First-principles data

Nd5AsS5 (C2/m) was studied in r2SCAN, where its bulk elastic modulus equals 71 GPa.
Within r2SCAN, orthorhombic Sc5MgIn2 (Amm2) is found to have a bulk elastic modulus of 64 GPa.
Nb2AlC MAX phase was studied in r2SCAN, where its bulk elastic modulus equals 185 GPa. Experiment gives it a bulk modulus of 208 GPa (anvil cell compression).
Within r2SCAN+rVV10, double perovskite strontium yttrium tantalate is found to have a bulk elastic modulus of 154 GPa.